Simulation summary

r2SCAN+rVV10 gives Bi1 La3 O1(221) surface (space group Pm3̄m, No. 221) a surface energy of 0.98 J/m^2.

DFT-r2SCAN gives Sr3Ca3RhPd2 (space group P-62m) a heat of formation of -0.43 eV per atom.

DFT-r2SCAN gives MnRhP (space group P-62m) a modulus of elasticity in shear of 77 GPa and a modulus of elasticity in tension of 202 GPa.

r2SCAN (on a learned potential's structures, which DFT didn't relax again where its forces were small, with any size correction from that potential's own relaxations) gives La2 Mg1 O6 Si1 (space group R3̄, No. 148) (ion: H, by: interstitial, directions: 3) a hydrogen interstitial migration energy for three-dimensional diffusion of 0.41 eV.

DFT-HSE06 gives N8 Re2 Zn5 (space group P4̄, No. 81) a magnetic moment of 0.00 μB/atom.

r2SCAN+rVV10 gives sodium hexafluoroscandate(011̄2) surface (space group R3̄, No. 148) a VBM depth below vacuum of 7.97 eV.

In experiments on Cu2HgGeTe4 (I-42m), the density is 6.783 g/cm³ (stannite, 300 K, X-ray). DFT-r2SCAN predicts that stannite Cu₂HgGeTe₄ has a volumetric mass density of 6.59 g/cc, a ΔE vs. competing phases of 1 meV per atom, a crystal binding energy relative to isolated atoms of 2.80 eV per atom and a density of states at the Fermi level of 0.03 per eV per atom.

DFT-r2SCAN predicts that La9Si6O26 (space group P3) has a mean atomic volume of 14.4 Å³/atom.